DFT results

TaNbMo3 (space group R3m), (11-20) surface, 6.8 Å film by PBE -> electronic DOS in a window of about ±0.2 eV centered on the Fermi energy 1.092 states/eV per atom
ordered GaSb$_{0.1}$P$_{0.7}$As$_{0.2}$ (space group Pm) by PBEsol -> average volume per atom 21 Å³/atom